Calculated properties

| Crystal | Space group | Theory | Static permittivity | expt. |
|---|---|---|---|---|
| CdC2O4 | P21/c | r2SCAN+rVV10 | 6.9 | - |
| TlLuW2O8 | P-3m1 | r2SCAN+rVV10 | 9.3 | - |
| RbCa(CO3)F | P-6m2 | r²SCAN | 7.1 | - |
| potassium metastannate | #36 | r²SCAN | 8.1 | - |
| In2GaAlP4 | Pc | r²SCAN | 11.4 | - |
| lutetium orthoniobate | #141 | HSE06 | 15.6 | LuNbO4 (C2/c): static permittivity = 17.4 (ceramic, microwave frequency (GHz)) |
| calcium iridium hydride (Ca2IrH5) | #107 | r²SCAN | 12.0 | - |
| NdTiNbO6 | Pna21 | r²SCAN | 110.4 | NdTiNbO6 (Pnma): static permittivity = 52 (ceramic, at 4.93 GHz) |
| Ga2SnSiS6 | #1 | r2SCAN+rVV10 | 10.7 | - |
| lithium fluoride | #36 | r²SCAN | 4.3 | LiF (Fm-3m): static permittivity = 9.02 (single crystal, 300 K, at 7.1 GHz) |
| K2Na3(CN2)2(N3) | #1 | r²SCAN | 8.0 | - |
| potassium yttrium mercury telluride (KYHgTe3) | #63 | r2SCAN+rVV10 | 14.7 | - |